Task: estimate the DFT-PBEsol result for orthorhombic AlB2N3 (No. 36) (biaxially strained by +1% in the (001) plane).
Answer: lowest zone-centre optic mode frequency (negative when imaginary) 208.0 cm^-1, directionally averaged lattice thermal conductivity κ_L at 300 K 104.9 W m⁻¹ K⁻¹ and average lattice thermal conductivity of the isotopically pure crystal at 300 K 109.2 W m⁻¹ K⁻¹

Q: What does DFT-r2SCAN give for tetragonal WMo (No. 131)?
A: The ab-plane electron-phonon resistivity at 300 K is 16.83 uOhm cm, the c-axis resistivity due to electron-phonon scattering at 300 K is 16.41 uOhm cm, the electron-phonon coupling strength λ is 0.307 and the average distance an electron travels between collisions at 300 K is 9.081 nm.

Task: estimate the DFT-HSE06 result for hexagonal Zr4AlC2Sb (No. 187).
Answer: density of electronic states g(E) within roughly 0.2 eV on either side of the Fermi level 0.288 states/eV per atom

Task: estimate the PBEsol+D3(BJ)-ATM result for tetragonal RbKAg2Se2 (No. 99).
Answer: Voigt–Reuss–Hill shear modulus 14.81 GPa, Young's modulus E in the Hill approximation 39.15 GPa, c11 65.80 GPa, c12 15.46 GPa and c13 27.59 GPa

Q: What does PET-MAD-S 1.6 (machine-learned potential) give for trigonal Pb5SnS5Se (No. 156) (biaxially strained by +3.6% in the (0001) plane)?
A: The energy relative to the unstrained structure is 15.01 meV atom⁻¹ and the half-trace of the in-plane stress tensor (compression negative) is 2.528 GPa.

Q: What does DFT (LDA) give for monoclinic Ti2Fe3S4 (No. 8)?
A: The density of electronic states g(E) within roughly 0.4 eV on either side of the Fermi level is 0.892 states/eV per atom, the DOS spin polarization near E_F is -36.55 % and the highest spin magnetic moment among all atomic sites is 2.297 μ_B.

Q: What does DFT (LDA) give for MgP2O6 (C2/m)?
A: The enthalpy of formation is -2.41 eV atom⁻¹.

Task: estimate the DFT-r2SCAN result for orthorhombic RbCN (No. 59).
Answer: effective mass of electrons 1.18 m0

Q: What does DFT (LDA) give for orthorhombic Ta4GeSi7 (No. 25)?
A: The enthalpy of formation is -0.45 eV atom⁻¹.

Q: What does DFT (LDA) give for orthorhombic potassium iodate (No. 31) (remark: doubtful: it includes the strain energy of another functional's geometry)?
A: The enthalpy of formation is -1.13 eV atom⁻¹.
Experimentally, KIO3 (monoclinic) has a formation enthalpy of -500 kJ/mol, or -1.04 eV/atom.

Task: estimate the MACE-MPA-0 (machine-learned potential) result for tetragonal Ba2OTe (No. 129) (lattice fixed to that of Sr2OTe).
Answer: lowest zone-centre optic mode frequency (negative when imaginary) 41.02 cm^-1

Q: What does r2SCAN+SOC give for monoclinic Sn2Ge7Si (No. 8)?
A: The density of electronic states g(E) within roughly 0.4 eV on either side of the Fermi level is 0.032 states/eV per atom.

Task: estimate the DFT-PBEsol result for rhombohedral Ge3Sn6C (No. 160) (remark: without LO-TO splitting).
Answer: highest-frequency Γ mode without LO–TO splitting 517 cm^-1

Task: estimate the DFT-PBEsol result for rhombohedral Ga2Al5N7 (No. 160).
Answer: lowest zone-centre optic mode frequency (negative when imaginary) 82.82 cm^-1, ε_∞ (isotropic average) 4.967, directionally averaged lattice thermal conductivity κ_L at 300 K 117.4 W m⁻¹ K⁻¹, 300 K lattice thermal conductivity (LTC) transverse to the c axis 147.1 W m⁻¹ K⁻¹, lattice thermal conductivity parallel to c (300 K) 57.89 W m⁻¹ K⁻¹ and average lattice thermal conductivity of the isotopically pure crystal at 300 K 123.6 W m⁻¹ K⁻¹

Q: What does PET-OMAD-S (machine-learned potential) give for tetragonal Cs2HgSiSe4 (No. 82) (lattice fixed to that of Cs2HgGeSe4)?
A: The lowest zone-centre optic mode frequency (negative when imaginary) is 24.41 cm^-1.

Q: What does DFT-PBEsol give for orthorhombic BaSI (No. 71)?
A: The S-wave velocity of the polycrystalline material is 1.288 km/s and the θ_D from elastic constants is 128.5 K.

Task: estimate the PET-OMat-S (machine-learned potential) result for orthorhombic V5Pt (No. 65) (remark: without LO-TO splitting).
Answer: highest-frequency Γ mode without LO–TO splitting 284 cm^-1

Q: What does DFT-PBEsol give for KCuCl2 (I-42d) (+1.5% biaxial strain in the (001) plane, other dimensions held) (remark: doubtful)?
A: The ε_∞ (isotropic average) is 3.441 and the zero-frequency electronic refractive index (directional average) is 1.855.

Task: estimate the DFT-PBEsol result for tetragonal Cs2AuH5 (No. 107).
Answer: volume 22.3 Å³/atom

Q: What does DFT-HSE06 give for tetragonal Hf2NbGe (No. 123)?
A: The enthalpy of formation is -0.37 eV atom⁻¹.

Q: What does DFT-HSE06 give for RhSc2AlS6 (R-3)?
A: The effective mass of electrons is 0.97 m0.

Q: What does DFT-PBEsol give for orthorhombic InAlNSb (No. 17)?
A: The density of electronic states g(E) within roughly 0.2 eV on either side of the Fermi level is 0.469 states/eV per atom.

Task: estimate the HISS result for monoclinic CoAuBi3 (No. 11).
Answer: computed energy band gap 0.00 eV

Task: estimate the DFT-PBEsol result for monoclinic NaIn2GaBr4 (No. 10).
Answer: K_0 22 GPa